At the BEEF-vdW level, Cu2MnZrS4 (Fmm2) shows an electron effective mass of 1.33 m_0. At the HSE12s level, V3In (No. 65) shows a volume of 15 Å3/atom. According to DFT-r2SCAN, ordered GaP0.4As0.2Sb0.4 (No. 119) (remark: without LO-TO splitting) has a highest optical phonon frequency at Γ of 348 cm-1. According to DFT-r2SCAN, MoRu2 (No. 63) has a volume of 14 Å3/atom. According to DFT-PBEsol, WNi2 (No. 63) has a K0 of 281 GPa. In experiments on NaAlSi (P4/nmm), the band gap is 0 eV (a metal, no gap). According to DFT-PBEsol, NaAlSi (No. 129) has a calculated band gap of 0.0 eV. According to HSEsol, Zr3Mo (No. 74) has a calculated band gap of 0.0 eV. At the SevenNet-l3i5 (machine-learned potential) level, ScZr2Al (No. 123) (remark: without LO-TO splitting) shows a highest optical phonon frequency at Γ of 245 cm-1.